## Li3In2 intermetallic (R-3m, No. 166), DFT-r2SCAN optimised crystal structure
PBEsol + Boltzmann transport with a constant relaxation time results
remark: the same calculation in r2SCAN missed its lab check on Hall coefficients for a constant mean free path
ordinary weak-field Hall coefficient at 295 K (negative if electron-like) (field along a): 1.81 ×10⁻¹⁰ m³/C
ordinary weak-field Hall coefficient at 295 K (negative if electron-like) (field along c): 5.59 ×10⁻¹⁰ m³/C
ordinary weak-field Hall coefficient at 295 K (negative if electron-like) (averaged over directions): 3.07 ×10⁻¹⁰ m³/C

## PtBi2 (P31m), r2SCAN structure
r2SCAN + Boltzmann transport with a constant relaxation time results
remark: this method missed its lab check on Hall coefficients for a constant mean free path; without dispersion, so weakly bound layers or chains may lie too far apart
ordinary weak-field Hall coefficient at 295 K (negative if electron-like) (field along a): 2.94 ×10⁻¹⁰ m³/C
ordinary weak-field Hall coefficient at 295 K (negative if electron-like) (field along c): 7.42 ×10⁻¹⁰ m³/C
ordinary weak-field Hall coefficient at 295 K (negative if electron-like) (averaged over directions): 4.43 ×10⁻¹⁰ m³/C

## palladium gallium arsenide Pd5GaAs (P4/mmm, No. 123), DFT-r2SCAN optimised crystal structure
LAK + Boltzmann transport with a constant mean free path results
remark: the same calculation in r2SCAN missed its lab check
ordinary weak-field Hall coefficient at 295 K (negative if electron-like) (field along a): 3.91 ×10⁻¹⁰ m³/C
ordinary weak-field Hall coefficient at 295 K (negative if electron-like) (field along c): 1.46 ×10⁻¹⁰ m³/C
ordinary weak-field Hall coefficient at 295 K (negative if electron-like) (averaged over directions): 3.09 ×10⁻¹⁰ m³/C

## titanium iridium germanide TiIrGe (Pnma, No. 62), r2SCAN-relaxed structure, b < a < c
LAK + Boltzmann transport with a constant mean free path results
remark: the same calculation in r2SCAN missed its lab check
ordinary weak-field Hall coefficient at 295 K (negative if electron-like) (field along a): -1.47 ×10⁻¹⁰ m³/C
ordinary weak-field Hall coefficient at 295 K (negative if electron-like) (field along b): 0.613 ×10⁻¹⁰ m³/C
ordinary weak-field Hall coefficient at 295 K (negative if electron-like) (field along c): -0.677 ×10⁻¹⁰ m³/C
ordinary weak-field Hall coefficient at 295 K (negative if electron-like) (averaged over directions): -0.512 ×10⁻¹⁰ m³/C

## lanthanum iridium germanide LaIrGe3 (I4mm, No. 107), DFT-r2SCAN optimised crystal structure
r2SCAN + Boltzmann transport with a constant relaxation time results
remark: this method missed its lab check on Hall coefficients for a constant mean free path
ordinary weak-field Hall coefficient at 295 K (negative if electron-like) (field along a): 3.58 ×10⁻¹⁰ m³/C
ordinary weak-field Hall coefficient at 295 K (negative if electron-like) (field along c): 3.55 ×10⁻¹⁰ m³/C
ordinary weak-field Hall coefficient at 295 K (negative if electron-like) (averaged over directions): 3.57 ×10⁻¹⁰ m³/C

## lanthanum nickel germanide LaNi2Ge2 (I4/mmm, No. 139), DFT-r2SCAN optimised crystal structure
HSE06 + Boltzmann transport with a constant relaxation time results
remark: the same calculation in r2SCAN missed its lab check on Hall coefficients for a constant mean free path
ordinary weak-field Hall coefficient at 295 K (negative if electron-like) (field along a): 2.36 ×10⁻¹⁰ m³/C
ordinary weak-field Hall coefficient at 295 K (negative if electron-like) (field along c): -1.40 ×10⁻¹⁰ m³/C
ordinary weak-field Hall coefficient at 295 K (negative if electron-like) (averaged over directions): 1.11 ×10⁻¹⁰ m³/C

## bcc Mo, DFT-r2SCAN optimised crystal structure
r2SCAN with spin–orbit coupling + Boltzmann transport with a constant relaxation time results
remark: the same calculation in r2SCAN missed its lab check on Hall coefficients for a constant mean free path; the mean Hall coefficient's sign depends on the scattering that is assumed
ordinary weak-field Hall coefficient at 295 K (negative if electron-like): 0.976 ×10⁻¹⁰ m³/C

## LaPdCd2 intermetallic (Cmcm, No. 63), r2SCAN-relaxed structure, a < c < b
r2SCAN with spin–orbit coupling + Boltzmann transport with a constant relaxation time results
remark: the same calculation in r2SCAN missed its lab check on Hall coefficients for a constant mean free path; a component's sign depends on the scattering that is assumed; so anisotropic that a polycrystal's value can lie far from the mean
ordinary weak-field Hall coefficient at 295 K (negative if electron-like) (field along a): -0.420 ×10⁻¹⁰ m³/C
ordinary weak-field Hall coefficient at 295 K (negative if electron-like) (field along b): 3.64 ×10⁻¹⁰ m³/C
ordinary weak-field Hall coefficient at 295 K (negative if electron-like) (field along c): 2.81 ×10⁻¹⁰ m³/C
ordinary weak-field Hall coefficient at 295 K (negative if electron-like) (averaged over directions): 2.01 ×10⁻¹⁰ m³/C

## LuPdIn intermetallic (P-62m, No. 189), DFT-r2SCAN optimised crystal structure
r2SCAN with spin–orbit coupling + Boltzmann transport with a constant mean free path results
remark: the same calculation in r2SCAN missed its lab check; the mean Hall coefficient's sign depends on the scattering that is assumed; so anisotropic that a polycrystal's value can lie far from the mean
ordinary weak-field Hall coefficient at 295 K (negative if electron-like) (field along a): 0.503 ×10⁻¹⁰ m³/C
ordinary weak-field Hall coefficient at 295 K (negative if electron-like) (field along c): -4.08 ×10⁻¹⁰ m³/C
ordinary weak-field Hall coefficient at 295 K (negative if electron-like) (averaged over directions): -1.02 ×10⁻¹⁰ m³/C

## nickel sulfide Ni3S2 (R32, No. 155), DFT-r2SCAN optimised crystal structure
r2SCAN + Boltzmann transport with a constant mean free path results
remark: this method missed its lab check; the bands' parts of the mean Hall coefficient nearly cancel, so unequal scattering could change even its sign
ordinary weak-field Hall coefficient at 295 K (negative if electron-like) (field along a): -0.593 ×10⁻¹⁰ m³/C
ordinary weak-field Hall coefficient at 295 K (negative if electron-like) (field along c): -1.72 ×10⁻¹⁰ m³/C
ordinary weak-field Hall coefficient at 295 K (negative if electron-like) (averaged over directions): -0.967 ×10⁻¹⁰ m³/C

## calcium antimonide CaSb2 (P21/m, No. 11), r2SCAN-relaxed structure, b < a < c
PBEsol + Boltzmann transport with a constant mean free path results
remark: the same calculation in r2SCAN missed its lab check; without dispersion, so weakly bound layers or chains may lie too far apart; a component's sign depends on the scattering that is assumed; so anisotropic that a polycrystal's value can lie far from the mean
ordinary weak-field Hall coefficient at 295 K (negative if electron-like) (averaged over directions): 8.59 ×10⁻¹⁰ m³/C

## sodium platinum boride NaPt3B (P6/mmm, No. 191), DFT-r2SCAN optimised crystal structure
LAK + Boltzmann transport with a constant relaxation time results
remark: the same calculation in r2SCAN missed its lab check on Hall coefficients for a constant mean free path; a component's sign depends on the scattering that is assumed
ordinary weak-field Hall coefficient at 295 K (negative if electron-like) (field along a): -0.903 ×10⁻¹⁰ m³/C
ordinary weak-field Hall coefficient at 295 K (negative if electron-like) (field along c): -1.02 ×10⁻¹⁰ m³/C
ordinary weak-field Hall coefficient at 295 K (negative if electron-like) (averaged over directions): -0.941 ×10⁻¹⁰ m³/C